| compound | case | theory | remark | result |
|---|---|---|---|---|
| clean Pt(111) | one impact of a neutral 6.8 eV Xe atom, incident at 30° from the normal, on a line that passes 1.34 Å from Pt at the top and 1.09 Å from Pt at the top, slab at 0 K, depths below the host's highest atom, negative above it | r2SCAN molecular dynamics | one trajectory, not a mean | depth of the incident particle at 1.3 fs -4.32 Å; depth of the incident particle at 24 fs -3.69 Å; depth of the incident particle at 44.4 fs -3.13 Å; depth of the incident particle at 64.9 fs -2.57 Å; depth of the incident particle at 87.4 fs -2.05 Å; depth of the incident particle at 93 fs -1.97 Å |
| clean W(100) | one impact of a neutral 15 eV He atom, incident along the normal, on a line that passes 1.86 Å from W at the top and 1.99 Å from W at the top, slab at 0 K, depths below the host's highest atom, negative above it | r2SCAN molecular dynamics | one trajectory, not a mean | depth of the incident particle at 0.5 fs -2.97 Å; depth of the incident particle at 2.9 fs -2.32 Å; depth of the incident particle at 5.4 fs -1.67 Å; depth of the incident particle at 7.8 fs -1.02 Å; depth of the incident particle at 10.4 fs -0.38 Å; depth of the incident particle at 13.3 fs 0.27 Å |
| Si(100)-(2×1):Cl with one Cl per dimer Si atom | one impact of a neutral 35 eV Ar atom, incident along the normal, aimed at a point 0.1 Å from the middle of the widest gap between the top atoms, on a line that passes 1.90 Å from Si 1.2 Å below the top and 0.15 Å from Si 2.5 Å below the top, slab at 0 K, at the moment of the greatest force on the projectile | r2SCAN molecular dynamics | the slab is thin for this impact; one trajectory, not a mean | projectile position along the inward surface normal, with the highest host atom as zero 1.20 Å |
| fluorinated (1̄11)-oriented surface of monoclinic-phase HfO₂ with fluorine at 18.3 atoms per square nanometre | one impact of a neutral 25 eV F atom, incident along the normal, on a line that passes 1.14 Å from F 1.0 Å above the top and 1.30 Å from Hf 0.5 Å below the top, slab at 0 K, depths below the host's highest atom, negative above it | r2SCAN molecular dynamics | one trajectory, not a mean | depth of the incident particle at 26.7 fs 0.08 Å; depth of the incident particle at 32.2 fs 0.60 Å; depth of the incident particle at 39.6 fs 1.19 Å; depth of the incident particle at 93.7 fs 1.92 Å; depth of the incident particle at 177.8 fs 1.31 Å; depth of the incident particle at 239.6 fs 1.87 Å |
| graphite(0001) | one impact of a neutral 5 eV Ar atom, incident at 60° from the normal, on a line that passes 1.80 Å from C at the top and 0.95 Å from C at the top, slab at 0 K, depths below the host's highest atom, negative above it | r2SCAN molecular dynamics | one trajectory, not a mean | depth of the incident particle at 1.3 fs -3.44 Å; depth of the incident particle at 15.6 fs -3.09 Å; depth of the incident particle at 28.6 fs -2.78 Å; depth of the incident particle at 41.6 fs -2.51 Å; depth of the incident particle at 54.6 fs -2.32 Å; depth of the incident particle at 57.2 fs -2.30 Å |